crystal  case  theory  remark  result
amorphous MoO3 with 4.1 OH per nm² (a model of molybdenum's native oxide), carrying the product of O-H* + Ru(EtCp)(NC4H4) → O-Ru(EtCp)* + pyrrole  H2 adsorbed, 1.46 nm² cell  transition-state theory on r2SCAN+rVV10  not checked against measurements; one patch of a glass that a learned potential made; the precursor's own reaction is doubtful  Arrhenius activation energy of molecular desorption at 250 °C 0.00 eV; log10 of the frequency factor for molecular desorption in s⁻¹ at 250 °C 12.6; lg(k_des/s⁻¹), molecular desorption, T = 150 °C 12.6; lg(k_des/s⁻¹), molecular desorption, T = 250 °C 12.6; lg(k_des/s⁻¹), molecular desorption, T = 350 °C 12.6; lg(k_des/s⁻¹), molecular desorption, T = 450 °C 12.5
TiN(111) with NH adsorbed at full coverage in the would-be N positions of the next layer  bis(cyclopentadienyl)ruthenium adsorbed, 0.93 nm² periodic slab model  transition-state theory on r2SCAN+rVV10  not checked against measurements  Arrhenius activation energy of molecular desorption at 250 °C 0.54 eV; log10 of the frequency factor for molecular desorption in s⁻¹ at 250 °C 16.5; lg(k_des/s⁻¹), molecular desorption, T = 150 °C 10.0; lg(k_des/s⁻¹), molecular desorption, T = 250 °C 11.3; lg(k_des/s⁻¹), molecular desorption, T = 350 °C 12.1; lg(k_des/s⁻¹), molecular desorption, T = 450 °C 12.7
OH-terminated a-WO₃ (4.1 OH/nm²) as a model for tungsten native oxide  H2 adsorbed on a full inhibitor layer of ethanol (bound by EtOH + OH* → C2H5O* + H2O; 3.4 per nm²), 1.46 nm² periodic slab model  transition-state theory on optB88-vdW//r2SCAN+rVV10  r2SCAN+rVV10 missed its lab check on layers' densities and losses; one patch of a glass that a learned potential made  Arrhenius activation energy of molecular desorption at 250 °C 0.05 eV; lg(k_des/s⁻¹), molecular desorption, T = 150 °C 12.1; lg(k_des/s⁻¹), molecular desorption, T = 250 °C 12.2; lg(k_des/s⁻¹), molecular desorption, T = 350 °C 12.3; lg(k_des/s⁻¹), molecular desorption, T = 450 °C 12.3
clean Rh(111)  MoCl5 adsorbed on a full inhibitor layer of aniline (bound by aniline → C6H6N* + ½ H2; 3.0 per nm²), less one molecule per cell,, 0.99 nm² periodic slab model  transition-state theory on rev-vdW-DF2//r2SCAN+rVV10  not checked against measurements; its electronic state is in doubt; r2SCAN+rVV10's magnetism here may be an artefact; with estimated vibrations  Arrhenius activation energy of molecular desorption at 400 °C 2.41 eV; lg(k_des/s⁻¹), molecular desorption, T = 250 °C -4.9; lg(k_des/s⁻¹), molecular desorption, T = 400 °C 0.3; lg(k_des/s⁻¹), molecular desorption, T = 550 °C 3.6
amorphous Al₂O₃ surface bearing 7.2 OH groups per nm²  WOCl4 adsorbed on a full inhibitor layer of (dimethylamino)trimethylsilane (bound by SiMe3(NMe2) + H* → SiC3H9* + C2H7N; 2.7 per nm²), less one molecule per cell,, 1.11 nm² periodic slab model  transition-state theory on rev-vdW-DF2//r2SCAN+rVV10  not checked against measurements; one patch of a glass that a learned potential made; the adsorbed precursor has a lower state, perhaps behind a barrier; the slab has a lower form; with estimated vibrations  Arrhenius activation energy of molecular desorption at 400 °C 1.11 eV; lg(k_des/s⁻¹), molecular desorption, T = 250 °C 7.0; lg(k_des/s⁻¹), molecular desorption, T = 400 °C 9.4; lg(k_des/s⁻¹), molecular desorption, T = 550 °C 10.9
bare Ru(0001)  bis(acetylacetonato)dicarbonylruthenium adsorbed on a full inhibitor layer of bis(dimethylamino)dimethylsilane (bound by SiMe2(NMe2)2 → SiC6H17N2* + ½ H2; 1.9 per nm²), 1.57 nm² cell  transition-state theory on optB88-vdW//r2SCAN+rVV10  not checked against measurements; with estimated vibrations  Arrhenius activation energy of molecular desorption at 250 °C 0.86 eV; lg(k_des/s⁻¹), molecular desorption, T = 150 °C 8.5; lg(k_des/s⁻¹), molecular desorption, T = 250 °C 10.5; lg(k_des/s⁻¹), molecular desorption, T = 350 °C 11.8
clean Cu(110)  MoCl5 adsorbed on a full inhibitor layer of butanethiol (bound by BuSH → C4H9S* + ½ H2; 5.6 per nm²), less one molecule per cell,, 1.08 nm² periodic slab model  transition-state theory on optB88-vdW//r2SCAN+rVV10  not checked against measurements; it binds more strongly between the inhibitors; the adsorbed precursor is ionized, so this holds only at about one per cell; with estimated vibrations  Arrhenius activation energy of molecular desorption at 400 °C 1.27 eV; lg(k_des/s⁻¹), molecular desorption, T = 250 °C 4.6; lg(k_des/s⁻¹), molecular desorption, T = 400 °C 7.3; lg(k_des/s⁻¹), molecular desorption, T = 550 °C 9.0
hydroxylated rutile SnO2(110), with 4.7 terminal OH and 4.7 bridging OH per nm²  tetrakis(dimethylamido)hafnium adsorbed, 1.29 nm² cell  transition-state theory on HSE06-D3(BJ)//r2SCAN+rVV10  not checked against measurements; a lower, reacted state exists; an electron probably moves on adsorption; its electronic state is in doubt; sensitive to the slab's thickness  Arrhenius activation energy of molecular desorption at 250 °C 0.81 eV; lg(k_des/s⁻¹), molecular desorption, T = 150 °C 11.1; lg(k_des/s⁻¹), molecular desorption, T = 250 °C 13.0
α-cristobalite SiO2(101) with 4.9 NH2 per nm²  bis(cyclopentadienyl)ruthenium adsorbed, 1.63 nm² cell  transition-state theory on optB88-vdW//r2SCAN+rVV10  not checked against measurements; the slab has a lower form; the surface is metastable, as it has a lower form  Arrhenius activation energy of molecular desorption at 250 °C 0.80 eV; lg(k_des/s⁻¹), molecular desorption, T = 150 °C 6.8; lg(k_des/s⁻¹), molecular desorption, T = 250 °C 8.7; lg(k_des/s⁻¹), molecular desorption, T = 350 °C 9.9; lg(k_des/s⁻¹), molecular desorption, T = 450 °C 10.8
amorphous Ta2O5 with 4.7 OH per nm²  H2 adsorbed on a full inhibitor layer of ethanol (bound by EtOH + OH* → C2H5O* + H2O; 4.7 per nm²), 1.27 nm² cell  transition-state theory on optB88-vdW//r2SCAN+rVV10  r2SCAN+rVV10 missed its lab check on layers' densities and losses; one patch of a glass that a learned potential made; the slab has a lower form  Arrhenius activation energy of molecular desorption at 250 °C 0.03 eV; lg(k_des/s⁻¹), molecular desorption, T = 150 °C 12.4; lg(k_des/s⁻¹), molecular desorption, T = 250 °C 12.5; lg(k_des/s⁻¹), molecular desorption, T = 350 °C 12.5; lg(k_des/s⁻¹), molecular desorption, T = 450 °C 12.5
pristine cubic TaN(100), distorted  pentakis(dimethylamido)tantalum adsorbed on a full inhibitor layer of aniline (bound by aniline → C6H6N* + ½ H2; 3.9 per nm²), less one molecule per cell,, 1.54 nm² periodic slab model  transition-state theory on optB88-vdW//r2SCAN+rVV10  not checked against measurements; its electronic state is in doubt; the ideal slab's distortion is peculiar to this cell; with estimated vibrations  Arrhenius activation energy of molecular desorption at 250 °C 1.18 eV; lg(k_des/s⁻¹), molecular desorption, T = 150 °C 5.6; lg(k_des/s⁻¹), molecular desorption, T = 250 °C 8.3; lg(k_des/s⁻¹), molecular desorption, T = 350 °C 10.1
amorphous HfO2 with 6.7 OH per nm²  trimethylindium adsorbed on a full inhibitor layer of butanethiol (bound by BuSH + OH* → C4H9S* + H2O; 3.3 per nm²), 1.19 nm² cell  transition-state theory on rev-vdW-DF2//r2SCAN+rVV10  not checked against measurements; one patch of a glass that a learned potential made; with estimated vibrations  Arrhenius activation energy of molecular desorption at 250 °C 0.77 eV; lg(k_des/s⁻¹), molecular desorption, T = 150 °C 9.9; lg(k_des/s⁻¹), molecular desorption, T = 250 °C 11.6; lg(k_des/s⁻¹), molecular desorption, T = 350 °C 12.8
disordered RuO2 layer on Ru(0001), with 3.8 OH per nm² (a model of ruthenium's native oxide)  tetrakis(dimethylamido)hafnium adsorbed on a full inhibitor layer of 3-hexyne (bound by hexyne → C6H10*; 0.6 per nm²), 1.57 nm² cell  transition-state theory on rev-vdW-DF2//r2SCAN+rVV10  not checked against measurements; its electronic state is in doubt; one patch of a glass that a learned potential made; with estimated vibrations  Arrhenius activation energy of molecular desorption at 250 °C 2.48 eV; lg(k_des/s⁻¹), molecular desorption, T = 150 °C -7.4; lg(k_des/s⁻¹), molecular desorption, T = 250 °C -1.7; lg(k_des/s⁻¹), molecular desorption, T = 350 °C 2.1
wurtzite CoO(0001) with 5.7 bridging OH per nm² (a model of cobalt's native oxide)  ethanol adsorbed, 1.40 nm² cell  transition-state theory on optB88-vdW//r2SCAN+rVV10  not checked against measurements; includes a rearrangement of the surface; this method nearly closes the oxide's gap  Arrhenius activation energy of molecular desorption at 250 °C 1.11 eV; lg(k_des/s⁻¹), molecular desorption, T = 150 °C 3.4; lg(k_des/s⁻¹), molecular desorption, T = 250 °C 5.9; lg(k_des/s⁻¹), molecular desorption, T = 350 °C 7.7; lg(k_des/s⁻¹), molecular desorption, T = 450 °C 8.9
clean TiC (100) facet  bis(cyclopentadienyl)ruthenium adsorbed, 1.21 nm² periodic slab model  transition-state theory on rev-vdW-DF2//r2SCAN+rVV10  not checked against measurements  Arrhenius activation energy of molecular desorption at 250 °C 0.47 eV; lg(k_des/s⁻¹), molecular desorption, T = 150 °C 10.3; lg(k_des/s⁻¹), molecular desorption, T = 250 °C 11.4; lg(k_des/s⁻¹), molecular desorption, T = 350 °C 12.1; lg(k_des/s⁻¹), molecular desorption, T = 450 °C 12.6
CoSi₂(111) (bare, Si-Co-Si termination)  HfCl4 adsorbed on a full inhibitor layer of aniline (bound by aniline → C6H6N* + H*; 3.6 per nm²), 1.10 nm² periodic slab model  transition-state theory on optB88-vdW//r2SCAN+rVV10  not checked against measurements; with estimated vibrations  Arrhenius activation energy of molecular desorption at 250 °C 0.62 eV; lg(k_des/s⁻¹), molecular desorption, T = 150 °C 9.5; lg(k_des/s⁻¹), molecular desorption, T = 250 °C 11.0; lg(k_des/s⁻¹), molecular desorption, T = 350 °C 11.9